Computed values

alpha-CoSO4 by r2SCAN+U → bulk modulus divided by modulus of rigidity 1.89, longitudinal sound velocity vL 6.05 km s⁻¹, sound velocity vT (shear mode) 3.37 km s⁻¹, average speed of sound 3.75 km s⁻¹, Debye temperature TD 500 K, theoretical minimum κL 1.4 W/m·K
AuRhBa3 (P21/m) by r2SCAN → volume per atom 38.4 Å3/atom
C16H32Co3N6O16S2 (P-1) by r2SCAN+rVV10 → Bader volume averaged over N sites 10.5 Å³, Bader volume averaged over H sites 4.9 Å³, Bader volume averaged over Co sites 9.8 Å³, Bader volume averaged over C sites 6.9 Å³, Bader volume averaged over O sites 15.4 Å³, Bader volume averaged over S sites 3.5 Å³
InMgY3 (Cmcm) by r2SCAN → number of electrons per f.u. not assigned to any atom 0.28
CrHfTe4 (P2/m) by r2SCAN+rVV10 → NN Cr–Te separation 2.74 Å, NN Hf–Te separation 2.84 Å
GaIrLa (Pnma) by r2SCAN → bulk elastic modulus 110 GPa
Zn4Ni5 (I4/mmm) by r2SCAN → worst-axis resistivity scaling figure of merit ρ0 × λ 14.3 ×10⁻¹⁶ Ω m², degree of transport spin polarisation 4 %
Sn2Pt2Ba (P4/nmm) by r2SCAN → theoretical band-gap energy 0.00 eV